Al₂CuNi in P3̄m1 | DFT-r2SCAN | net moment 0.0 μB per atom
demicheleite-(Cl) (BiSCl), (101)-oriented surface | r²SCAN+rVV10 | surface energy 0.3 J/m²
TiN: the TiN(001) surface with 1 Cl and 2 O added, and 1 N removed, structure b3cc29 | PBEsol | energy from the start -0.07 eV
Na₃POS₃ in R3m, compare: structure | DFT-PBEsol | band gap in PBEsol 2.48 eV